First-principles data

compound	symmetry	case	functional	remark	result
HfSiO4	I41/amd	B on Si's site next to interstitial H, charge 0	DFT-r2SCAN	-	mean Bader charge on 2 O atoms at 3.8 Å from the defect centre -1.48 e; Bader atomic charge at a single O site (distance to defect centre: 4.0 Å) -1.48 e; Bader atomic charge at a single O site (distance to defect centre: 5.0 Å) -1.48 e
In substituting for Hf near the a-HfO2/a-InGa3Zn2O8 interface	-	5.7 Å into the amorphous HfO2 from interface 2, at a site bonded to 7 O	HISS	one site in one model; includes a wider rearrangement of the stack; involves a charge at which the stack's own anions bond to each other; not converged with the cell's size; the same calculation in HSE06 missed its lab check	effective correlation energy U_eff at charge state 0 -1.27 eV
amorphous-phase In2O3	-	In atom (bonded to 6 O; 3.55 Å from the defect) at an O vacancy with one H 3.8 Å away (charge -1; as H on metal; the missing O was bonded to 3 In; the metals nearest to the vacant site are In at 1.8 Å, In at 1.9 Å, In at 2.2 Å, In at 3.5 Å and In at 3.5 Å)	DFT-r2SCAN	not checked against measurements; a learned potential made the glass; it may ionize in a larger cell; metals trap two of the electrons, and in HSE06 such forms are almost never as stable as charge +1; without the cell's charged background, about 0.2 eV higher per unit of positive charge; with the core hole its sign may differ	In 1s binding energy shift in the initial-state approximation, relative to the In mean in the pristine film -0.35 eV; initial-state In 1s core-level binding energy shift relative to the same atom in the defect-free structure -0.01 eV
reaction Mo(N(CH3)2)4* → Mo(CH3NCH2)(N(CH3)2)3* + H* on Si-terminated tetragonal MoSi2(112) precovered with 4.8 I per nm²	-	1.65 nm² cell	harmonic transition-state theory on RPBE//rev-vdW-DF2	includes a transfer of charge that depends on the cell, and is probably overstated; the layer rearranges into a higher form than its reference, and a lower one may exist; may be too fast, as any rise to the separated fragments isn't counted	log10(k1/s⁻¹), forward step, T = 200 °C -9.9; log10(k1/s⁻¹), forward step, T = 300 °C -6.0; log10(k1/s⁻¹), forward step, T = 400 °C -3.2
inward hopping of P at the Si termination of CoSi2(111)	-	2.0 P atoms/nm², from its most stable site up to 2.58 Å deep to that 2.58 to 5.16 Å deep	BEEF-vdW on rescaled rev-vdW-DF2 geometries	not checked against measurements; the thin clean slab is slightly more stable with its upper planes slid; metastable, as a structure with a displaced host atom lies over 1 eV lower; a whole plane shifted sideways, so it may depend on the slab's size; a lower minimum on the outer side makes the barrier from there higher; the saddle leads to a state with a displaced host atom; not the effective barrier, as the route passes a lower minimum that would trap the atom	energy of the saddle point relative to the starting site, without zero-point energy 0.69 eV
amorphous SiO2 with surface trimethylsilyloxy (2.1 nm⁻²) and OH (2.1 nm⁻²) species	-	band of the antisymmetric Si-C stretch of CH3 bonded to Si (mixed with the rock of CH3 bonded to Si; 5 modes per cell), 1.5 nm² cell	DFT-PBEsol	not checked against measurements; one small patch, and a learned potential made the glass; less sure, as it couples to atoms that were held	IR intensity per cell with the field normal to the surface 2.9 km/mol
AlN(10-10) passivated with a single OH on every outermost Al and a single H on every outermost N	-	etch step *Al + *OH + HF(g) + NH3(g) → *Al-F + H2O(g) + NH3(g) (HF turning OH into H2O, with NH3 as the proton's relay), 0.93 nm² cell	r2SCAN+rVV10	the saddle covers only a later part of the step; the surface is metastable, as it has a lower form	calculated transition-state bandgap of the thin slab with surface states 4.95 eV
ordered Hf0.5Zr0.5O2	Pc, #7	H_i–Ta_Hf complex, net spin 1 μB at charge -1 and 0 μB at charge -2, in a metastable form at charge -2	DD-r2SCAN	a lower electronic state was found; the host also self-traps holes; such values missed their lab check	emission FWHM at 0 K for hole capture in charge state -2 0.49 eV
YAl3N4	Cm, #8	point defect Se_N, an ordered alloy, on the 2a site with 4 Al neighbours at a mean 2.02 Å, in the growth that favours it most, with chemical potentials relative to the elements of -3.08 eV for Se and -2.89 eV for N	r2SCAN with HSE06 band edges	the host itself is unstable; the chemical potentials are unsure; not converged with the cell's size; not checked against measurements	charge-state +1 formation energy (EF at the VB maximum) -2.17 eV; formation energy (EF = Eg/2) -0.31 eV
h-BN	P63/mmc, #194	O_N–O_N complex, at the measured lattice, charge -1, spin 1/2, about C1 symmetry, nucleus: O with 2 B at 1.37 Å, part of the defect, 2.56 Å from the atom with the most spin	r2SCAN on HSE06 geometries	-	Voronoi atomic spin population ρ 0.007 electrons
bare β-Si3N4(0001)	-	F atom (bonded to C, and to Si of the surface) of intact adsorbed CF4, coverage 0.67 per nm²	HSE06 ΔSCF on r2SCAN+rVV10 geometries	its lab check passed, but had no case like this; the surface is metastable, as it has a lower form; at best metastable, as a reacted form is lower	F 1s BE (vs. E_vac of the adsorbate-free surface, one-point calibration to experiment) 695.08 eV
hydroxylated α-Al2O3(0001) (15.3 bridging OH/nm²)	-	Al atom (bonded to 3 H and N, and to O of the surface) of intact adsorbed AlH3(NEtMe2), coverage 0.73 per nm²	PBEsol ΔSCF on r2SCAN+rVV10 geometries	its lab check passed, but had no case like this; its calibration, in a metal, may not carry over	Al 2p3/2 BE (vs. E_vac of the adsorbate-free surface, one-point calibration to experiment) 77.26 eV
O vacancy with added Cl near the interface of nitrided SiO2 on the polar faces of 4H-SiC	-	0.9 Å into the amorphous SiO2 from interface 1, the Si face, (0001), of 4H-SiC against nitrided SiO2	DFT-r2SCAN	one site in one model; shallow levels aren't counted	favoured charge state with the Fermi energy at the 4H-SiC VBM 1 e; defect charge state with the Fermi level at the conduction band edge of 4H-SiC 0.00 e
bilayer with HfSe2 below and ZrSSe above, AbC BaC stacking, ZrSSe layered S-Zr-Se from the bottom	-	sites lettered from the bottom, anions in capitals, strained to a common lattice	optB86b-vdW	not checked against measurements	absolute VBM position (referenced to the vacuum above) -5.685 eV; conduction-band minimum (CBM) measured from the upper-surface vacuum level -5.333 eV
monoclinic HfO2	P21/c	Se on O's site, charge +3, spin 1/2, on the O site with 3 Hf at a mean 2.08 Å, about C1 symmetry, nucleus: Se with 2 O at 1.93 to 1.98 Å and 3 Hf at 2.55 to 2.83 Å, part of the defect and with the most spin	DD-PBE0 on HSE06 geometries	this charge is never the stable one; the isotropic part lacks core polarization	isotropic ⁷⁷Se hyperfine coupling constant 1124 MHz; ⁷⁷Se dipolar hyperfine constant T (A∥ = A_iso + 2T) 266 MHz
gas-phase dissociation SeH(OSiMe3)⁻ → Se(OSiMe3)⁻ + H	-	-	ωB97M-V//ωB97X-D3(BJ)	not checked against measurements	dissociation energy D_0 1.88 eV
amorphous InGaZnO_x (In/Ga/Zn molar ratio 2/1/3)	-	O atom (bonded to 2 In and 2 Zn; 2.88 Å from the defect) at an O vacancy holding one H (charge -1; as H on metal; the missing O was bonded to 1 In, 1 Ga and 1 Zn; nearest metals Zn at 1.7 Å, Ga at 1.7 Å, In at 2.3 Å, In at 2.8 Å and Zn at 3.2 Å)	DFT-r2SCAN	not checked against measurements; a learned potential made the glass; it may ionize in a larger cell; metals trap two of the electrons, and in HSE06 such forms are almost never as stable as charge +1; without the cell's charged background, about 0.2 eV higher per unit of positive charge; with the core hole its sign may differ	O 1s binding energy shift in the initial-state approximation, relative to the O mean in the pristine film -0.12 eV; initial-state O 1s core-level binding energy shift relative to the same atom in the defect-free structure -0.28 eV
amorphous InGaZnO_x (In/Ga/Zn molar ratio 1/2/1)	-	In atom (with a share of the trapped electrons; neighbours O at 2.04, 2.17 and 2.20 Å; nearest metal Ga at 2.85 Å; 1.79 Å from the defect) at an O vacancy (charge 0; the missing O was bonded to 1 In, 1 Ga and 1 Zn; nearest metals Ga at 1.7 Å, In at 1.8 Å, Zn at 1.9 Å, Ga at 3.7 Å and In at 4.0 Å)	HSE06 ΔSCF on r2SCAN geometries	not checked against measurements; a learned potential made the glass	In 3d BE shift vs. mean In BE of the defect-free film -0.16 eV
InP	-	point defect P_i, charge +3, Td symmetry, local vibrational mode: the highest of 2 found about its light atoms, 3-fold degenerate, in a phonon gap	PBEsol at r2SCAN's lattice	its lab check passed, but had no case like this; further local modes may be missing; may depend on the cell's size and k-points	harm. freq. 268 cm^-1
amorphous InGaZnO_x (In/Ga/Zn molar ratio 2/1/2)	-	O atom (bonded to 2 In and 1 Ga at 1.90 to 2.11 Å), defect-free, quenched sample 7	LAK on r2SCAN geometries	such values missed their lab check; a learned potential made the glass	¹⁷O quadrupolar coupling constant C_Q 3.82 MHz
amorphous In-Zn-O with In:Zn = 1:2	-	O atom (bonded to 2 In and 2 Zn at 1.97 to 2.27 Å), defect-free, quenched sample 5	LAK on r2SCAN geometries	such values missed their lab check; a learned potential made the glass	¹⁷O quadrupolar coupling constant C_Q 3.04 MHz
hydroxyl-terminated hexagonal La2O3(0001) with a surface OH density of 10.0 nm⁻²	-	Ti atom (in C4H13N2OTi; bonded to O and 2 N, and to 2 O of the surface) of the adsorbed product of the step O-Ti(NMe2)3* + H2O → O-Ti(NMe2)2(OH)* + HNMe2 (earlier: Ti(NMe2)4 binds at O-H and loses NMe2 as HNMe2), coverage 0.83 per nm²	r2SCAN on r2SCAN+rVV10 geometries	one of several forms of this termination; the surface is metastable, as it has a lower form; the product may have lower forms; a little less sure, as it converged slowly	Ti Bader charge (core-hole state, incl. hole charge) 1.92 e; screening electrons gained by the adsorbate with the core hole (Bader count, which overstates charge transfer) 0.46
aqueous H3PO4-mediated cleavage of Si-O in SiF3-OAl(OH)3⁻, a cluster mimicking Al silicate	-	3 further explicit waters, etchant at 1 mol/L, associative path	PBE0-D3(BJ)/SMD//B3LYP-D4	this method missed its lab check; the metal has fewer neighbors than in many solids, so may react far more easily than its film; the metal may hold too few waters; forms with a further bridge, which can be much lower, were left out	Gibbs energy of activation at 25 °C taken as the largest increase from the reactants or any preceding minimum 47.2 kJ/mol; log10(k_Eyring/s⁻¹) per bond at 25 °C with 1 mol/L etchant 4.5
cubic BAs	F-43m	K on B's site	DFT-r2SCAN	this charge state isn't settled	Bader charge on K for defect charge state q = +2 0.65 e; Bader charge on K for defect charge state q = +1 0.60 e